DFT results

With r2SCAN+U, we obtain for K$_{3}$CoO$_{2}$(O$_{2}$) (space group No. 47) (remark: the magnetic order is undecided) a largest site-resolved magnetic moment of 2.28 Bohr magnetons, a magnetic polarization J of 0.29 T and an energy gain of the FM state over the most stable alternative spin configuration of 0.0 meV per magnetic atom.
With GGA-PBE, we obtain for Cs$_{2}$PdP$_{2}$ (space group No. 63) a volume per atom of 33 Å³/atom.
Calculations on LaUSi$_{2}$Te$_{6}$ (space group No. 13) with GGA-PBE yield a volume per atom of 39 Å³/atom.
Calculations on Rb2Na4O3 (space group R-3m) with r2SCAN+rVV10 yield a net spin moment of 0.0 μ_B/atom.